{"formula": "CoMgO₂", "sg": "P3m1, No. 156", "xc": "PBE", "remark": "not the ground state; without LO-TO splitting", "top zone-centre optical mode [cm-1]": 527}
{"formula": "GeSi5N8", "sg": "Pm", "case": "-1.6% biaxial strain in the (010) plane", "xc": "LDA", "longest N bond length in the first coordination shell [angstrom]": 1.807, "strain along the (010) plane normal [%]": 0.768}
{"formula": "InTi₂C MAX phase", "case": "9 GPa", "xc": "PBEsol", "lowest optical-branch frequency at the BZ center (negative for an imaginary mode) [cm-1]": 75.16}
{"formula": "Al₃CuCo", "sg": "P3m1, No. 156", "case": "ε_biax = +1% in the (112̄0) plane", "xc": "PBEsol", "strain along the (112̄0) plane normal [%]": -0.596}